Computed values

CaNi$_2$Zn$_3$ (P6/mmm) | r²SCAN+rVV10 | density of electronic states g(E) within roughly 0.4 eV on either side of the Fermi level: 0.470 states/eV per atom
YPd$_2$Sn, (110)-cut slab, ca. 7 Å thick | DFT-HSE06 | theoretical energy band gap: 0.00 eV
Ag$_4$Cu$_5$ (P3m1), gold incorporated on the silver sublattice (Au$_{\mathrm{Ag}}$) (site 3 of 4), 25% Au doping | DFT-HSE06 | density of electronic states g(E) within roughly 0.4 eV on either side of the Fermi level: 0.236 states/eV per atom
Nb$_6$Mo$_5$Pt (001) (Immm), film 13.5 angstroms in thickness | DFT-HSE06 | density of electronic states g(E) within roughly 0.2 eV on either side of the Fermi level: 0.567 states/eV per atom